At the r2SCAN + harmonic transition-state theory level, a regular Si-O bond near the interface of monoclinic HfO2(001) on amorphous SiO2 (0.6 Å into the amorphous SiO2 from interface 2, total charge 0, reaction: Si-O + H2 → Si-H + H-O) (remark: one path at one site in one model; the bonds that change differ from those named; only H's modes are counted; no tunnelling; not checked against measurements) shows a KIE (k_H/k_D) of the forward reaction at 125 °C of 0.9, a KIE (k_H/k_D) of the forward reaction at 400 °C of 1.3, a hydrogen/deuterium rate ratio of the back reaction at 125 °C of 2.7 and a hydrogen/deuterium rate ratio of the back reaction at 400 °C of 1.9.
According to r2SCAN + harmonic transition-state theory, an O_3≡Si• defect near the SiO2/Si(001) interface (model 3) (3.6 Å into the amorphous SiO2 from interface 2, total charge 0, reaction: Si-H + HCl → Si-Cl + H2) (remark: one path at one site in one model; only H's modes are counted; no tunnelling; not checked against measurements) has a KIE (k_H/k_D) of the forward reaction at 125 °C of 2.4, a KIE (k_H/k_D) of the forward reaction at 400 °C of 1.9, a hydrogen/deuterium rate ratio of the back reaction at 125 °C of 2.1 and a hydrogen/deuterium rate ratio of the back reaction at 400 °C of 2.1.
According to r2SCAN + harmonic transition-state theory, an O-vacancy defect close to the Al2O3 (amorphous)/ZnO(11-20) heterointerface (5.5 Å into the ZnO from interface 1, total charge +2, reaction: H in the O vacancy + H on a nearby anion → the vacancy + H2) (remark: one path at one site in one model; the reactants have a lower arrangement; only H's modes are counted; no tunnelling; not checked against measurements) has a KIE (k_H/k_D) of the forward reaction at 125 °C of 3.4 and a KIE (k_H/k_D) of the forward reaction at 400 °C of 2.2.
According to r2SCAN + harmonic transition-state theory, a near-interface As dangling bond with two As-Ga back bonds in Al2O3/As-terminated GaAs(001) (0.7 Å into the GaAs from interface 1, the upper As-terminated (001) face of GaAs against Al2O3, total charge 0, reaction: As-H → H in one of that atom's back bonds) (remark: one path at one site in one model; the bonds that change differ from those named; only H's modes are counted, with one too many at the saddle; no tunnelling; not checked against measurements) has a KIE (k_H/k_D) of the forward reaction at 125 °C of 1.1 and a KIE (k_H/k_D) of the forward reaction at 400 °C of 1.0.
According to r2SCAN + harmonic transition-state theory, an O vacancy near the nitrided SiO2/4H-SiC interface (polar faces) (5.6 Å into the amorphous SiO2 from interface 1, the Si face, (0001), of 4H-SiC against nitrided SiO2, total charge 0, reaction: Si-Si + HF → Si-F + H-Si) (remark: one path at one site in one model; may include a change elsewhere in the stack; more than one step, with one saddle converged; only H's modes are counted; no tunnelling; not checked against measurements) has a KIE (k_H/k_D) of the forward reaction at 125 °C of 4.1, a KIE (k_H/k_D) of the forward reaction at 400 °C of 2.5, a hydrogen/deuterium rate ratio of the back reaction at 125 °C of 2.6 and a hydrogen/deuterium rate ratio of the back reaction at 400 °C of 1.9.
At the r2SCAN + harmonic transition-state theory level, a Si dangling bond (backed by two Si and one O) near the interface of HfSiO4 on Si(001) (0.7 Å into the Si from interface 1, the upper (001) face of Si against HfSiO4, total charge 0, reaction: Si• + HF → Si-F + H) (remark: one path at one site in one model; the released atom ends up bonded, not free; only H's modes are counted, with one too many at the saddle; no tunnelling; not checked against measurements) shows a KIE (k_H/k_D) of the forward reaction at 125 °C of 2.7, a KIE (k_H/k_D) of the forward reaction at 400 °C of 1.6, a hydrogen/deuterium rate ratio of the back reaction at 125 °C of 1.4 and a hydrogen/deuterium rate ratio of the back reaction at 400 °C of 1.2.
According to r2SCAN + harmonic transition-state theory, a Si dangling bond (backed by three Si, a centre of the Pb family) near the interface of SiO2 on Si0.75Ge0.25(110) strained to the silicon lattice (0.9 Å into the Si0.75Ge0.25 from interface 1, total charge -1, reaction: Si-H + H in a bond of the channel → bare Si + H2) (remark: one path at one site in one model; the bonds that change differ from those named; only H's modes are counted; no tunnelling; the same calculation in HSE06 missed its lab check) has a KIE (k_H/k_D) of the forward reaction at 125 °C of 3.2, a KIE (k_H/k_D) of the forward reaction at 400 °C of 2.1, a hydrogen/deuterium rate ratio of the back reaction at 125 °C of 3.6 and a hydrogen/deuterium rate ratio of the back reaction at 400 °C of 2.6.
According to r2SCAN + harmonic transition-state theory, a Ge dangling bond (backed by two Si and one Ge) near the interface of SiO2 on relaxed Si0.25Ge0.75(001) (0.9 Å into the Si0.25Ge0.75 from interface 1, total charge 0, reaction: Ge• + HF → Ge-F + H) (remark: one path at one site in one model; the released atom ends up bonded, not free; an end point may not be fully relaxed; only H's modes are counted; no tunnelling; not checked against measurements) has a KIE (k_H/k_D) of the forward reaction at 125 °C of 6.3 and a KIE (k_H/k_D) of the forward reaction at 400 °C of 3.0.
At the r2SCAN + harmonic transition-state theory level, a •N=Si2 center near the interface of Si3N4 on Si(001) (0.0 Å into the Si from interface 2, total charge -1, reaction: N-H + H in a bond of the channel → bare N + H2) (remark: one path at one site in one model; the bonds that change differ from those named; only H's modes are counted, with one too many at the saddle; no tunnelling; not checked against measurements) shows a KIE (k_H/k_D) of the forward reaction at 125 °C of 1.9 and a KIE (k_H/k_D) of the forward reaction at 400 °C of 1.3.
According to r2SCAN + harmonic transition-state theory, a Si dangling bond back-bonded to three N atoms near the interface of Si3N4 on the polar faces of Al0.25Ga0.75N (1.0 Å into the amorphous Si3N4 from interface 2, the N face, (000-1), of Al0.25Ga0.75N against Si3N4, total charge 0, reaction: Si-H + HCl → Si-Cl + H2) (remark: one path at one site in one model; only H's modes are counted; no tunnelling; not checked against measurements) has a KIE (k_H/k_D) of the forward reaction at 125 °C of 1.6, a KIE (k_H/k_D) of the forward reaction at 400 °C of 1.4, a hydrogen/deuterium rate ratio of the back reaction at 125 °C of 2.0 and a hydrogen/deuterium rate ratio of the back reaction at 400 °C of 1.8.
According to r2SCAN+rVV10 + harmonic transition-state theory, a regular Al-O bond near the interface of amorphous Al2O3 on SnO(001) (0.4 Å into the amorphous Al2O3 from interface 1, total charge 0, reaction: Al-O + H2 → Al-H + H-O) (remark: one path at one site in one model; an end point may not be fully relaxed; may include a change elsewhere in the stack; only H's modes are counted, with one too many at the saddle; no tunnelling; not checked against measurements) has a KIE (k_H/k_D) of the forward reaction at 125 °C of 1.4 and a KIE (k_H/k_D) of the forward reaction at 400 °C of 1.2.